With BEEF-vdW on rescaled rev-vdW-DF2 geometries, we obtain for Si-terminated PtSi(011) with subsurface interstitial H (b shortest, c longest (b < a < c), H layer of 10.1 nm⁻², 8 per cell, least tightly bound atom in the most stable site at depth ≤ 2.37 Å, with the others still on the surface) (remark: the same calculation in rev-vdW-DF2 missed its lab check on pure metals; reference state: metastable, as a structure with two adatoms bonded lies lower) a ΔE vs. H(ads) of 1.06 eV.

Calculations on Ni-terminated δ-Ni₂Si(100) with subsurface interstitial H (b shortest, c longest (b < a < c), H layer of 9.6 nm⁻², 5 per cell, least tightly bound atom in the most stable site at depth ≤ 2.15 Å, with the others still on the surface) with BEEF-vdW on rescaled rev-vdW-DF2 geometries (remark: the same calculation in rev-vdW-DF2 missed its lab check on pure metals; reference state: metastable, as a structure with two adatoms bonded lies lower) yield a ΔE vs. H(ads) of 0.86 eV.

With rev-vdW-DF2, we obtain for subsurface interstitial H under the Mo/Si-terminated tetragonal MoSi2(110) surface (the most weakly bound atom of an adsorbed layer of 9.3 H atoms/nm² (5 per cell), with the others left on the surface, most stable site up to 2.15 Å deep) (remark: this method missed its lab check on pure metals; reference state: metastable, as a structure with two adatoms bonded lies lower) a ΔE vs. H(ads) of 1.06 eV.

With RPBE on rescaled rev-vdW-DF2 geometries, we obtain for interstitial H in the subsurface of Si/Ti-terminated TiSi(210) (axes b < c < a, the most weakly bound atom of an adsorbed layer of 10.3 H atoms/nm² (10 per cell), with the others left on the surface, most stable site up to 2.15 Å deep) (remark: the same calculation in rev-vdW-DF2 missed its lab check on pure metals) a ΔE vs. H(ads) of 0.05 eV.